Simulation summary

Q: What does r2SCAN+rVV10 give for Cd2SnSiP4 in I-4?
A: The max. principal κ_L (300 K, BTE, r2SCAN) is 12.70 W/(m K).